HISS gives an O vacancy near the monoclinic-HfO2(001)/amorphous-SiO2 interface (z = 2.5 Å into m-HfO2, with z = 0 at interface 1) (remark: one site in one model; shallow levels aren't counted) a stable charge q for E_F at the VBM of monoclinic HfO2 of 2 e and an equilibrium charge state q for E_F at the monoclinic HfO2 CBM of -2 e.